First-principles data

## non-crystalline InGaZnO4, Ga atom (bonded to 4 O; 3.93 Å from the defect) at interstitial H (charge -1; as H on metal; nearest metals Zn at 1.7 Å, Zn at 1.7 Å, Ga at 2.8 Å, Zn at 3.4 Å and Ga at 3.5 Å)
r2SCAN results
remark: not checked against measurements; a learned potential made the glass; usually not the lowest form at this charge; includes a lasting rearrangement of the glass; without the cell's charged background, about 0.2 eV higher per unit of positive charge; with the core hole its sign may differ
initial-state gallium 1s core-electron binding energy minus its mean value in the film without defects: -0.38 eV
Ga 1s BE shift (initial state only, same atom, defective minus pristine): -0.05 eV